TiSrO3 (P4mm), at 3 GPa by DFT-PBEsol (remark: doubtful) → frequency of the lowest Γ-point optical mode (negative values denote imaginary frequencies) 52.52 cm⁻¹
hcp Li (P63/mmc), +1.8% shear strain between [11-20] and [1-100] by DFT-PBE → frequency of the lowest Γ-point optical mode (negative values denote imaginary frequencies) 116.9 cm⁻¹
SnGeO2 (P4/nmm) by DFT (LDA) → frequency of the lowest Γ-point optical mode (negative values denote imaginary frequencies) 51.56 cm⁻¹
Mo4W2TaZr (R-3m) by PET-OMat-S (machine-learned potential) → frequency of the lowest Γ-point optical mode (negative values denote imaginary frequencies) 121.3 cm⁻¹
SnInTe2 (P4/mmm), -1% biaxial strain in the (001) plane by DFT-PBEsol → frequency of the lowest Γ-point optical mode (negative values denote imaginary frequencies) 31.56 cm⁻¹
Cd2SSe (P3m1), -1.5% biaxial strain in the (0001) plane by DFT-PBEsol → frequency of the lowest Γ-point optical mode (negative values denote imaginary frequencies) 35.45 cm⁻¹
AlInScN3 (P3m1) by DFT (LDA) → frequency of the lowest Γ-point optical mode (negative values denote imaginary frequencies) 135.0 cm⁻¹, ε∞ (isotropic average) 8.079, isotropically averaged refractive index n(λ → ∞) 2.842, optical birefringence (extraordinary minus ordinary) -0.016
PtCo6W3Nb3 (Cm) by PET-OMat-S (machine-learned potential) → frequency of the lowest Γ-point optical mode (negative values denote imaginary frequencies) 68.71 cm⁻¹
SnHfSr2N4 (C2/m) by SevenNet-l3i5 (machine-learned potential) → frequency of the lowest Γ-point optical mode (negative values denote imaginary frequencies) -37.77 cm⁻¹
VSi2C3 (P3m1) by SevenNet-l3i5 (machine-learned potential) → frequency of the lowest Γ-point optical mode (negative values denote imaginary frequencies) 40.31 cm⁻¹
ZnCdS2 (P-4m2) by BLYP → frequency of the lowest Γ-point optical mode (negative values denote imaginary frequencies) 76.47 cm⁻¹
Nb2O5 (Pmmn), +1% uniaxial strain along [001] by CHGNet 0.3.0 (machine-learned potential) → frequency of the lowest Γ-point optical mode (negative values denote imaginary frequencies) 18.63 cm⁻¹
Cu3Co (Cmmm) by PET-OMat-S (machine-learned potential) → frequency of the lowest Γ-point optical mode (negative values denote imaginary frequencies) 117.8 cm⁻¹
B2PN (P-4m2), -2.4% biaxial strain in the (001) plane by PET-OMat-S (machine-learned potential) → frequency of the lowest Γ-point optical mode (negative values denote imaginary frequencies) 391.2 cm⁻¹
BiPtMn (P42/mmc) by MACE-MPA-0 (machine-learned potential) → frequency of the lowest Γ-point optical mode (negative values denote imaginary frequencies) 52.75 cm⁻¹
1T-TiSe2, -0.8% biaxial strain in the (0001) plane by PBE+D3(BJ) → frequency of the lowest Γ-point optical mode (negative values denote imaginary frequencies) 140.5 cm⁻¹